Simulation summary

## SnSiO4 (space group Cmmm, orthorhombic), under biaxial strain of +1.5% in the (001) plane
rigid-ion Morse (force field) results
energy relative to the unstrained cell: 6.713 meV/atom
mean in-plane stress, positive in tension: 6.934 GPa

## HfPtSi2 (space group Pmn21), +3% biaxial strain in the (100) plane
DFT (PBE) results
volume: 16 Å³ per atom

## magnesium sulfide MgS (space group P63mc, hexagonal)
DFT (PBE) results
lowest optical phonon at the zone centre (negative if imaginary): 63.18 cm⁻¹
mean electronic relative permittivity: 4.020
experiment: MgS (rock-salt, Fm-3m): electronic permittivity 5.11

## AgAlSSe (space group Cc, monoclinic), under biaxial strain of -0.75% in the (010) plane
PBEsol+D3(BJ) results
hole mass (harmonic mean over directions): 0.491 m_e

## lithium gadolinium selenide LiGdSe2 (space group R-3m, rhombohedral)
RPBE+U results
largest spin moment on one atom: 6.857 μB

## GeC, atomically thin sheet
HSEsol results
calculated band gap: 2.8 eV

## NbSi5C3Ge3 (space group P3m1, trigonal)
PET-OMAD-S (machine-learned potential) results
lowest optical phonon at the zone centre (negative if imaginary): -40.20 cm⁻¹

## nisbite (NiSb2)
DFT (PBEsol) results
density of states within about 0.2 eV of the Fermi level: 0.413 states/eV per atom